Computed values

crystal, symmetry, case, theory, remark, spin-up minus spin-down electron count in the atom's Voronoi cell [electrons]
diamond cubic Si, Fd-3m, "Ni on Si's site, charge +1, spin 1/2, about C3v symmetry, nucleus: Si with 1 Ni at 2.29 Å and 3 Si at 2.35 to 2.39 Å, 2.29 Å from the atom with the most spin, mean of 3 alike", r2SCAN on HSE06 geometries, sensitive to the k-mesh, 0.031